Calculations on Pt2ZrHf3 in P4mm with r2SCAN meta-GGA yield an interband ε2 (0.5 eV) of 35, an interband ε2 (0.75 eV) of 34, an interband ε2 (1 eV) of 29, an interband ε2 (1.25 eV) of 27, an interband ε2 (1.5 eV) of 26 and an interband ε2 (2 eV) of 30.